{"formula": "a-InGaZnO4", "case": "O atom (bonded to 2 In and 1 Ga at 1.83 to 2.18 Å), quenched sample no. 6, free of defects", "xc": "DFT-r2SCAN", "remark": "such values missed their lab check; a learned potential made the glass", "quadrupole coupling C_Q of ¹⁷O [MHz]": 5.43, "field-gradient asymmetry η": 0.35}
{"formula": "α-cristobalite SiO2(101) surface with 4.9 single silanol groups per nm²", "case": "C atom (in a molecule with no bond to the surface; bonded to H, O and C) of intact adsorbed butanal, adsorbed at an areal density of 0.61/nm²", "xc": "HSE06 ΔSCF on r²SCAN+rVV10 geometries", "remark": "its lab check passed, but had no case like this; at best metastable, as a reacted form is lower; less sure, as electrons probably drifted into a level that the hole pulls down", "core-level C 1s binding energy (from the vacuum level of the adsorbate-free surface, calibrated to one measured line) [eV]": 294.18}
{"formula": "PH3 on am-HfO2 with a surface OH concentration of 6.7×10¹⁴ cm⁻²", "case": "0.84 intact molecules per nm²", "xc": "r²SCAN+rVV10", "remark": "one small patch, and a learned potential made the glass", "deformation energy of the surface [eV]": 0.09, "deformation energy of the adsorbate [eV]": 0.02, "interaction energy of the deformed adsorbate and surface [eV]": -0.70, "nonlocal dispersion term of the adsorption energy [eV]": -0.24, "zero-point energy change on adsorption [eV]": 0.06, "highest harmonic wavenumber of the adsorbate [cm-1]": 2438}
{"formula": "Ru(0001), with a quarter layer of O in hcp hollows (2×2)", "case": "reacted O2 (split into 2 × O (on Ru)), coverage 0.99 per nm²", "xc": "r²SCAN on r²SCAN+rVV10 geometries", "remark": "other products may be lower", "work function with the adsorbate [eV]": 5.60}